Calculated properties

| crystal | system | method | remark | change in atomic-sphere s occupancy Δns (same atom, with the defect minus without) |
|---|---|---|---|---|
| amorphous InGaZnO4 of low density (5.24 g/cm³) | Ga atom (with a share of the trapped electrons; neighbours O at 1.84, 1.91 and 1.91 Å; nearest metal In at 2.67 Å; 1.42 Å from the defect) at an O vacancy (charge 0; the missing O was bonded to 1 In, 1 Ga and 1 Zn; nearest metals In at 1.4 Å, Ga at 1.4 Å, Zn at 2.6 Å, Zn at 3.4 Å and Zn at 3.5 Å) | r²SCAN | a learned potential made the glass | 0.07 |